Calculated properties

When Cu2Au7Al2 (Immm) is calculated with r²SCAN, the copper 3d density of states at the Fermi energy per eV per copper atom is 0.093, the gold 5d density of states at the Fermi energy per eV per gold atom is 0.074 and the aluminum 3p density of states at the Fermi energy per eV per aluminum atom is 0.40.
When LaMgZn₂Ga₂ (#164) is calculated with r²SCAN, the lanthanum 5d density of states at the Fermi energy per eV per lanthanum atom is 0.81, the lanthanum 4f density of states at the Fermi energy per eV per lanthanum atom is 0.12, the zinc 3d density of states at the Fermi energy per eV per zinc atom is 0.014, the gallium 4s density of states at the Fermi energy per eV per gallium atom is 0.018 and the gallium 4p density of states at the Fermi energy per eV per gallium atom is 0.55.